Task: estimate the r2SCAN+rVV10 result for the etch step (*O)SiF3 + HF(g) + NH3(g) → *OH + NH3(g) + SiF4(g) (HF breaking the last Si-O back bond, with NH3 as the proton's relay; once the site has reacted with 2 HF) on (101) α-cristobalite SiO<sub>2</sub> bearing 4.9 NH<sub>2</sub> groups per nm² (1.63 nm² cell) (remark: this method missed its lab check on barriers; a better way to the gas may need less; the surface is metastable, as it has a lower form).
Answer: overall energy barrier (largest increase from any state to a subsequent one, including desorption) 1.94 eV

Q: What does rev-vdW-DF2 give for O out-diffusion at the Ru(0001) surface (the most weakly bound atom of an adsorbed layer of 10.5 O atoms/nm² (6 per cell), with the others left on the surface, from its most stable site up to 2.15 Å deep to that on the surface) (remark: not checked against measurements)?
A: The overall ΔE‡ (no ZPE correction) is 1.40 eV, the ΔE<sub>ZPE</sub> (transition state minus initial state) is -0.05 eV and the pre-exp. factor (300 °C) is 1.2e+13 s⁻¹.

Q: What does rev-vdW-DF2 give for inward migration of P at the ScSi(010) surface with Sc termination (axes c < a < b, 1.7 P atoms/nm², from its most stable site on the surface to that 2.15 to 4.3 Å deep) (remark: not checked against measurements; run without spin, though it may be magnetic; the saddle leads to a state with a displaced host atom)?
A: The overall ΔE‡ (no ZPE correction) is 3.78 eV, the ΔE<sub>ZPE</sub> (transition state minus initial state) is 0.01 eV and the pre-exp. factor (300 °C) is 1.8e+12 s⁻¹.

Task: estimate the RPBE//r2SCAN+rVV10 result for the etch step *W + *OH + HCl(g) → *W-Cl + H2O(g) (HCl turning OH into H2O; once the site has reacted with 1 HCl) on bare monoclinic WO3(001) (1.08 nm² cell) (remark: not checked against measurements; a better way to the gas may need less; no saddle was found; the barrier from the intact adsorbed state is unknown).
Answer: overall barrier including desorption (largest rise from any state to a later one) 1.79 eV